At the r2SCAN level, non-crystalline Si–Ta–O–N (22 at.% Si, 11.9 at.% Ta, 50.9 at.% O and 15.2 at.% N) (remark: a learned potential made the glass) shows an energy of formation per atom of -2.400 eV/atom. According to r²SCAN+rVV10, non-crystalline Ta22.5Al4.9Zr3O69.6 (remark: a learned potential made the glass) has a vibrational specific heat (harmonic, T = 500 K) of 0.389 J/g·K and a vibrational specific heat (harmonic, T = 600 K) of 0.404 J/g·K. According to r²SCAN+rVV10, amorphous Ge39Sb28Se20Te13 (remark: a learned potential made the glass; this method failed its lab check; its conductivities tend to be low) has an AF thermal conductivity at 300 K of 0.165 W/mK and a thermal diffusivity κ/(ρc) at 300 K of 0.121 mm²/s. At the HSE06 level, the Si_Hf defect in non-crystalline HfSiO4 (average over sites) (remark: this method failed its lab check; a learned potential made the glass) shows a transition level ε(0/−2) measured from the VBM of 5.22 eV and a transition level ε(0/−2) measured down from the CBM of 0.72 eV. According to r²SCAN+rVV10, amorphous Sn44In39Ga17 oxide (remark: a learned potential made the glass; this method failed its lab check; its conductivities tend to be low) has a κ_AF at 600 K of 0.885 W/mK. According to HSE06, Al vacancy in amorphous LaAlO3 (mean over sites) (remark: this method failed its lab check; a learned potential made the glass) has a transition level ε(−1/−2) measured from the VBM of 2.46 eV, a transition level ε(−1/−2) measured down from the CBM of 2.81 eV, a transition level ε(−2/−3) measured from the VBM of 1.48 eV, a transition level ε(−2/−3) measured down from the CBM of 3.79 eV, a transition level ε(−1/−3) measured from the VBM of 1.97 eV and a transition level ε(−1/−3) measured down from the CBM of 3.30 eV. At the r²SCAN+rVV10 level, non-crystalline Zr16.9Ti7.4Ga5.6Al5.3O64.9 (remark: a learned potential made the glass) shows a vibrational specific heat (harmonic, T = 100 K) of 0.192 J/g·K, a vibrational specific heat (harmonic, T = 150 K) of 0.309 J/g·K, a vibrational specific heat (harmonic, T = 200 K) of 0.404 J/g·K, a vibrational specific heat (harmonic, T = 250 K) of 0.475 J/g·K, a vibrational specific heat (harmonic, T = 300 K) of 0.527 J/g·K and a vibrational specific heat (harmonic, T = 400 K) of 0.595 J/g·K. According to r2SCAN, non-crystalline Si:H (65 at.% Si and 35 at.% H, mass density 1.953 g cm⁻³) (remark: a learned potential made the glass) has a static dielectric constant ε_0 of 10.294.